* hydrogen-terminated 4H-SiC(11-20) surface, neutral B atom on Si's site, 1.07 nm² cell: r2SCAN+rVV10 (remark: this method missed its lab check; may include the trapping of the dopant's carrier) segregation energy from the fifth atomic layer to the top atomic layer (negative if favourable) -0.74 eV, segregation energy from the fifth to the third atomic layer (negative if favorable) 0.01 eV, segregation energy from the fifth atomic layer to the fourth atomic layer (negative if favourable) -0.01 eV, segregation energy from the fifth atomic layer to the top atomic layer, with that site's H gone to the gas as ½ H2 (negative if favourable) -2.05 eV
* clean GaN (11-20), neutral Zn atom on Ga's site, 1.14 nm² cell: RPBE//r2SCAN+rVV10 (remark: r2SCAN+rVV10 missed its lab check; may include the trapping of the dopant's carrier) segregation energy from the fifth atomic layer to the top atomic layer (negative if favourable) -0.52 eV, segregation energy from the fifth atomic layer to the second atomic layer (negative if favourable) 0.01 eV, segregation energy from the fifth to the third atomic layer (negative if favorable) -0.07 eV, segregation energy from the fifth atomic layer to the fourth atomic layer (negative if favourable) 0.15 eV
* clean GaN (11-20), neutral Al atom on Ga's site, 1.14 nm² cell: HSE06-D3(BJ)//r2SCAN+rVV10 (remark: r2SCAN+rVV10 missed its lab check) segregation energy from the fifth atomic layer to the top atomic layer (negative if favourable) 0.31 eV, segregation energy from the fifth atomic layer to the second atomic layer (negative if favourable) -0.04 eV, segregation energy from the fifth to the third atomic layer (negative if favorable) 0.03 eV, segregation energy from the fifth atomic layer to the fourth atomic layer (negative if favourable) -0.01 eV
* clean GaN(11-20), neutral C atom on N's site, 1.14 nm² cell: r2SCAN+rVV10 (remark: this method missed its lab check) segregation energy from the fifth atomic layer to the top atomic layer (negative if favourable) -0.88 eV, segregation energy from the fifth atomic layer to the second atomic layer (negative if favourable) -0.26 eV, segregation energy from the fifth to the third atomic layer (negative if favorable) -0.18 eV, segregation energy from the fifth atomic layer to the fourth atomic layer (negative if favourable) 0.00 eV
* (000-1) face of 4H-SiC terminated by hydrogen, neutral P atom on C's site, 0.98 nm² cell: RPBE//r2SCAN+rVV10 (remark: r2SCAN+rVV10 missed its lab check; a state is metallic, and so sensitive to the k-mesh) segregation energy from the fifth atomic layer to the top atomic layer (negative if favourable) -0.61 eV, segregation energy from the fifth atomic layer to the third atomic layer (negative if favourable) -0.18 eV, segregation energy from the fifth atomic layer to the top atomic layer, with that site's H gone to the gas as ½ H2 (negative if favourable) -2.53 eV